DFT results

AuTeBr₈ in #2, 197Au Mössbauer spectroscopy by r²SCAN+rVV10 => quadrupole splitting (Au) 0.46 mm/s, field gradient Vzz (Au) 3.94 ×10²¹ V/m², field gradient's asymmetry (Au) 0.75
Ba₃V₂Se₃S₄ in #173 by r²SCAN+SOC => magnetic anisotropy constant 0.027 MJ/m³, magnetic anisotropy energy 0.054 meV per magnetic atom
zirconium oxide Zr₆O₁₁ in #25 by r²SCAN+SOC (remark: The undoped crystal's own electrons and holes change the coefficient by 10 μV/K or more up to 10¹⁸ per cm³ at 600 K and up to 10¹⁹ at 900 K, and the second set's often at heavier doping and lower temperature too. Those values hang on the gap, and on giving electrons and holes the same relaxation time. r2SCAN usually makes a gap too narrow. HSE06 gives these bands a gap of 1.15 eV) => undoped conductivity over relaxation time (c, 300 K) 2.3e-09 ×10¹⁸ per Ω m s
rhombohedral GeSb₂Te₄(0001)/rhombohedral ScCl₃(0001) interface by r²SCAN+rVV10 with HSE06 band edges (remark: this method missed its lab check) => conduction offset (film less substrate) -0.65 eV